DFT results

| Crystal | Symmetry | Theory | Remark | E_form [eV atom⁻¹] |
|---|---|---|---|---|
| Rh6Pt | C2/m | optB86b-vdW | doubtful: it includes the strain energy of another functional's geometry | -0.01 |
| KMn4As3 | P4/mmm | DFT (PBEsol) | - | -0.17 |